compound; symmetry; case; functional; remark; result
Al5NP3As; Imm2, No. 44; -; DFT-PBEsol; -; formation energy from the elements -0.57 eV per atom
Cs2La2SnPbF12; P3; -; vdW-DF-cx; doubtful: it includes the strain energy of another functional's geometry; enthalpy of mixing ΔH_mix from the P321 end members CsLaPbF6 and CsLaSnF6 3.445 meV per atom
Zr4VC2N3; Imm2, No. 44; neutral carbon vacancy (Vac_C) (site 1 of 2), 30-atom cell, μi = μi(pure element); hybrid DFT (HSE06); doubtful: it includes the strain energy of another functional's geometry; defect formation enthalpy ΔHf 0.78 eV
beta-NiMn; -; lead-on-nickel substitution (PbNi), on 1 of 16 sublattice sites; DFT (r2SCAN); -; "DOS near EF (about ±0.4 eV) 0.505 states/eV per atom; spin polarization P close to the Fermi level -37.62 %; maximum spin magnetic moment on a single atom 3.902 μB"
Al2B4N5P; R3; -; r2SCAN+D3(BJ); -; atomic volume 11.0 A^3/atom
Ta-W compound TaW4; I4/m, No. 87; (100)-oriented surface, slab thickness = 7.1 Å; DFT (r2SCAN); -; DOS near EF (about ±0.2 eV) 0.758 states/eV per atom
zinc indium tin antimonide (ZnIn2SnSb4); I-42m, No. 121; (100)-oriented surface, slab thickness = 16.0 Å; MS0; -; computed direct band gap 0.427 eV
Y3Al2; P4/mbm; neutral Al-on-Y antisite (6-fold site), 30-atom cell, Y-rich; PET-OMat-S (machine-learned potential); -; defect formation enthalpy ΔHf 2.14 eV
Sc-Hf-Rh compound ScHf4Rh5; P4/mmm, No. 123; (110)-oriented surface, slab thickness = 6.9 Å; HISS; -; DOS near EF (about ±0.2 eV) 0.467 states/eV per atom
vacancy-ordered double perovskite K2OsBr6; -; sulfur-on-bromine substitution (SBr), with 16.7% sulfur; DFT (r2SCAN); -; "reflectivity R(λ = 589 nm) 23.20 %; n(589 nm) 2.398; n(193 nm) 1.618; imaginary part of the refractive index at 193 nm 0.695"
Sc-Au-In compound Sc5Au4In; P4/mmm, No. 123; (101)-oriented surface, slab thickness = 6.6 Å; DFT (LDA); doubtful: it includes the strain energy of another functional's geometry; surface energy per unit area 1.70 J/m2
LuPd2Si; Pnma; (100) surface, 3.6 Å film; EV93; -; DOS near EF (about ±0.2 eV) 0.635 states/eV per atom